Calculated properties

Compound  Symmetry  Case  Theory  Result
BaSr₂RhO₅ (010) surface  Immm  8.9 Å film  DFT (r2SCAN)  mean nearest-neighbour distance 2.157 angstrom; z_max − z_min of the slab's atomic positions 8.461 angstrom; minimum nearest-neighbour distance 1.921 angstrom
HfZr₃S₈  R-3m  2D sheet, 3 layers  HSE06+D3  mean nearest-neighbour distance 2.543 angstrom; distance between the outermost atomic planes 15.22 angstrom; avg. interlayer spacing 6.167 angstrom